r2SCAN gives Sr2CaMoO6 (space group C2/m) an electron effective mass m* of 1.20 m₀.
r2SCAN gives Ga2 La1 Mg2 Zn2 (space group #166) a Vzz(Ga) of 1.45 ×10²¹ V/m², a ηQ(Ga) of 0.00, an absolute value of eQV_zz/h at the gallium nucleus of 5.98 MHz and a max. NQR freq. (Ga) of 2.99 MHz.
r2SCAN gives Al1 Mo2 Ru1 (space group #71) a formation energy of -0.32 eV atom⁻¹.
r2SCAN+rVV10 gives Ag1 Na1 Se3 Sn1 (space group #11) a minimum silver–selenium bond distance d_min of 2.62 Å, a minimum tin–selenium bond distance d_min of 2.63 Å and a minimum sodium–selenium bond distance d_min of 2.85 Å.
r2SCAN gives RaBAsO5 (space group P3121) an effective mass of electrons in the (001) plane of 0.45 m₀ and an electron effective mass along [001] of 0.54 m₀.
r2SCAN+U predicts that F7 Mn1 Yb1 (space group #4) has an energy separation to the next valence band of the same spin of 0.00 eV and an absolute energy difference between the majority- and minority-spin VBMs of 0.91 eV.
r2SCAN predicts that Mg3Pd2Al (space group Fd-3m) has a palladium 4d occupation number per atom of 9.5, a normalized first moment of the occupied Pd 4d projected density of states about EF of -3.52 eV, an aluminum 3p occupation number per atom of 2.7 and a normalized first moment of the occupied Al 3p projected density of states about EF of -3.35 eV.
r2SCAN gives Ir1 Rh1 Sc1 Y1 (space group #216) a N(EF) of 0.31 per eV per atom.
r2SCAN+rVV10 predicts that C17H14ClNO (space group #4) has an electron effective mass m* of 7.10 m₀.
r2SCAN gives BaPd6As2 (space group P4/mmm) a N(EF) of 0.65 per eV per atom.
r2SCAN gives Au4 La5 Zn1 (space group #123) a zinc 3d occupation number per atom of 9.9 and a normalized first moment of the occupied Zn 3d projected density of states about EF of -7.17 eV.
r2SCAN predicts that Ga6 La2 Pt3 (space group #189) has a minimum platinum–gallium bond distance d_min of 2.53 Å and a minimum lanthanum–gallium bond distance d_min of 3.25 Å.
HSE06 predicts that yttrium chromate(V) (YCrO4) (space group #98) has a calculated lowest direct bandgap of 2.30 eV.
r2SCAN gives Au4 Ba2 Ge3 Zn1 (space group #115) a reflection dip wavelength λ_dip of 690 nm and a reflectance at the dip minimum of 52 %.
r2SCAN+rVV10 predicts that C6H18I2N2 (space group P21/c) has an average C Bader charge of 0.10 e, an average H Bader charge of 0.17 e, an average N Bader charge of -1.12 e and an average I Bader charge of -0.72 e.
r2SCAN gives C3 Ta1 Zr2 (space group #139) a free-carrier plasma energy without interband screening of 5.46 eV, a minimum unscreened ħω_p over polarizations of 5.39 eV, a lowest-energy plasmon of 16.95 eV, a solar absorptance at zero transmittance of 52 %, a visible light transmittance of a 10 nm film of 39 % and a spectral width of the hyperbolic regime of 0.00 eV.
r2SCAN+U shifted to the HSE06 gap gives weberite-type Ba2U2O7 a n(0) of 1.98, an ε_inf of 3.93, a refractive index at 589 nm of 2.02, a Δn (long-wavelength limit) of 0.031, a birefringence (λ = 589 nm) of 0.033 and an Abbe number Vd of 34.
r2SCAN predicts that Li2PdO3 (space group C2/m) has an average Li Bader charge of 0.90 e, an average Pd Bader charge of 1.45 e and an average O Bader charge of -1.09 e.
r2SCAN gives Mg3Cu8In (space group R3m) a spectral width of the hyperbolic regime of 0.00 eV and an average interband ε₂ between 800 and 2500 nm of 29.
r2SCAN+rVV10 gives Sn3I4Br2 (space group P-3m1) an energy spacing of the two uppermost valence bands of 0.38 eV.
r2SCAN+rVV10 gives Bi4 K1 S6 (space group #63) a Fermi-level DOS projected onto Bi 6s orbitals (per eV per Bi atom) of 0.006, a Fermi-level DOS projected onto Bi 6p orbitals (per eV per Bi atom) of 0.30 and a Fermi-level DOS projected onto S 3p orbitals (per eV per S atom) of 0.054.
r2SCAN+U shifted to the HSE06 gap gives Ag2 Fe1 Gd1 O4 (space group #164) an ordinary-ray index of refraction at a wavelength of 589 nm of 2.58 and a n (E ∥ c, λ = 589 nm) of 2.37.
r2SCAN+rVV10 gives C16H20CoMo6N6O22 (space group P-1) (remark: Some of its fitted couplings may be false, so none of these values can be relied on) a TCW of -0.060 K.
r2SCAN predicts that As2 Mn3 Ni3 P1 (space group #189) has a plasma frequency of 2.61 eV, a root-mean-square Fermi velocity of 3.10 ×10⁵ m/s, a bulk resistivity × electron mean free path of 23.6 ×10⁻¹⁶ Ω m², an ωp,min of 1.91 eV, a largest intraband plasma frequency of 3.63 eV and a ρλ product along the best axis of 12.9 ×10⁻¹⁶ Ω m².
r2SCAN gives Cu4 Ge4 Ho3 (space group #71) a bulk modulus B of 110 GPa.
r2SCAN predicts that C1 La2 Mo2 Si2 (space group #12) has a free-carrier plasma energy without interband screening of 1.88 eV, a minimum unscreened ħω_p over polarizations of 1.49 eV, a lowest-energy plasmon of 15.16 eV, a solar absorptance at zero transmittance of 49 %, a visible light transmittance of a 10 nm film of 24 % and a spectral width of the hyperbolic regime of 0.00 eV.
r2SCAN gives Y3IrIn5 (space group P-62m) an intensity reflection coefficient at 450 nm of 52 %, an intensity reflection coefficient at 550 nm of 48 %, an intensity reflection coefficient at 633 nm of 51 % and an intensity reflection coefficient at 650 nm of 51 %.
r2SCAN gives In2 Rh1 Sc6 (space group #189) a minimum scandium–rhodium bond distance d_min of 2.66 Å and a minimum scandium–indium bond distance d_min of 3.07 Å.
r2SCAN+rVV10 predicts that Cs3 Na1 Np3 S8 (space group #166) has an average Bader volume of Cs of 37.3 Å³, an average Bader volume of Na of 9.1 Å³, an average Bader volume of Np of 19.4 Å³ and an average Bader volume of S of 33.1 Å³.
r2SCAN predicts that As2 Ca1 Cu6 (space group #123) has a Vzz(Ca) of 0.15 ×10²¹ V/m², a ηQ(Ca) of 0.00, an absolute value of eQV_zz/h at the calcium nucleus of 0.143 MHz, a max. NQR freq. (Ca) of 0.031 MHz, a Vzz(As) of 15.2 ×10²¹ V/m² and a ηQ(As) of 0.00.
r2SCAN predicts that ScCu4Al (space group F-43m) has an Im ε_inter at ħω = 3 eV of 12 and an Im ε_inter at ħω = 5 eV of 9.3.
r2SCAN gives A15 Nb3Pt (space group #223) a free-carrier plasma energy without interband screening of 2.81 eV, a lowest-energy plasmon of 13.95 eV, a plasmonic quality factor −ε1/ε2 at 633 nm of 0.13, a solar absorptance at zero transmittance of 32 %, a visible light transmittance of a 10 nm film of 10 % and an average interband ε₂ between 800 and 2500 nm of 69.